Computed values

| Compound | System | Functional | Remark | Electronic adsorption energy ΔE_ads, exothermic negative [eV] |
|---|---|---|---|---|
| CF2 on the bare ruthenium (10-10) surface | molecular adsorbate, areal density 1.09 nm⁻² | r²SCAN+rVV10 | this method missed its lab check; at best metastable, as a reacted form is lower in r2SCAN+rVV10 | -3.01 |
| CF4/AlN(10-10) adsorption system with a bare substrate | molecular adsorbate, areal density 1.08 nm⁻² | r²SCAN+rVV10 | not checked against measurements | -0.38 |